Calculated properties

compound, space group, method, result, measured
La2Cu2Al, Immm, r2SCAN+rVV10, ρ 6.49 g/cc; energy relative to competing phases 8 meV atom⁻¹; cohesive energy per atom 4.38 eV/atom; density of states at the Fermi level 0.97 per eV per atom, -
Co3Pt2Ga8, Cmmm, GGA-PBEsol, ρ 9.73 g/cc; energy relative to competing phases 41 meV atom⁻¹; density of states at the Fermi level 0.31 per eV per atom, -
Sr5O4, I4/m, r²SCAN, ρ 4.60 g/cc; energy relative to competing phases 93 meV atom⁻¹; cohesive energy per atom 4.80 eV/atom, -
Tb2Pt12Si7, P-3, r²SCAN, ρ 14.26 g/cc; energy relative to competing phases 7 meV atom⁻¹; density of states at the Fermi level 0.23 per eV per atom, -
CaLaCrTiO6, Pc, r2SCAN+U, ρ 5.40 g/cc; energy relative to competing phases 2 meV atom⁻¹, -
As2Te3O11, P-1, r2SCAN+rVV10, ρ 5.07 g/cc; energy relative to competing phases -13 meV atom⁻¹; cohesive energy per atom 4.01 eV/atom, -
Sr6In2N, Fm-3m, r²SCAN, ρ 4.12 g/cc; energy relative to competing phases -1 meV atom⁻¹; cohesive energy per atom 2.79 eV/atom; density of states at the Fermi level 0.56 per eV per atom, -
Pb3CdNb2O9, Cm, r²SCAN, ρ 8.02 g/cc; energy relative to competing phases 22 meV atom⁻¹; cohesive energy per atom 5.25 eV/atom, -
Ag2W2O7, P-1, r²SCAN, ρ 7.68 g/cc; energy relative to competing phases -7 meV atom⁻¹; cohesive energy per atom 5.52 eV/atom, -
Gd3AlTa12O36, Cm, r²SCAN, ρ 8.27 g/cc; energy relative to competing phases 52 meV atom⁻¹; cohesive energy per atom 7.31 eV/atom, -
V3O5, P-1, r2SCAN+U, ρ 4.69 g/cc; energy relative to competing phases -10 meV atom⁻¹, "V3O5 (low-temperature phase, P2/c): density = 4.72 g/cm³ (298 K, calculated from X-ray cell)"
PtSnSb, P2/m, GGA-PBEsol, ρ 10.35 g/cc; energy relative to competing phases 34 meV atom⁻¹; density of states at the Fermi level 0.45 per eV per atom, -
stannite Ag2CdGeSe4, -, r2SCAN+rVV10, ρ 5.72 g/cc; energy relative to competing phases 21 meV atom⁻¹; cohesive energy per atom 3.15 eV/atom, -
Sr7PbBi2O2, I4/mmm, r2SCAN+rVV10, ρ 5.96 g/cc; cohesive energy per atom 4.01 eV/atom, -
BaB2Se6, Cmce, r2SCAN+rVV10, ρ 4.71 g/cc; energy relative to competing phases 5 meV atom⁻¹; cohesive energy per atom 4.14 eV/atom, -
Zr5Pb3Te, P63/mcm, r²SCAN, ρ 9.55 g/cc; energy relative to competing phases 35 meV atom⁻¹; cohesive energy per atom 4.85 eV/atom; density of states at the Fermi level 0.29 per eV per atom, -
Mg2ZnS3, Cmc21, r²SCAN, ρ 2.69 g/cc; energy relative to competing phases 24 meV atom⁻¹; cohesive energy per atom 3.71 eV/atom, -
Ba2PtCu, Amm2, r2SCAN+rVV10, ρ 7.41 g/cc; energy relative to competing phases 61 meV atom⁻¹; cohesive energy per atom 4.12 eV/atom; density of states at the Fermi level 0.64 per eV per atom, -
Bi4As2Se3, P-3m1, r2SCAN+D4, ρ 8.01 g/cc; energy relative to competing phases 31 meV atom⁻¹, -
Hg4CdSe4S, I-4m2, r2SCAN+rVV10, ρ 7.44 g/cc; energy relative to competing phases 42 meV atom⁻¹; cohesive energy per atom 2.14 eV/atom; density of states at the Fermi level 0.00 per eV per atom, -
Ho3TlC, Pm-3m, r2SCAN+rVV10, ρ 10.40 g/cc; energy relative to competing phases -152 meV atom⁻¹; density of states at the Fermi level 0.06 per eV per atom, -
Na32Mn7NbO32, P1, r2SCAN+U, ρ 2.95 g/cc; energy relative to competing phases 35 meV atom⁻¹, -
Ni16Ti7MoO32, P-43m, HSE, ρ 5.37 g/cc; energy relative to competing phases 13 meV atom⁻¹, -
Cu2CdSnSeS3, Cm, r2SCAN+rVV10, ρ 5.11 g/cc; energy relative to competing phases 18 meV atom⁻¹; cohesive energy per atom 3.62 eV/atom, -